fcc Rh(001) junction with an N areal density of 6.9 × 10¹⁸ m⁻² between the two Rh leads, bottom-to-top order, close-packed directions parallel | RPBE (remark: the same calculation in r2SCAN missed its lab check; an idealized interface) | W_sep,min: 2.40 J/m²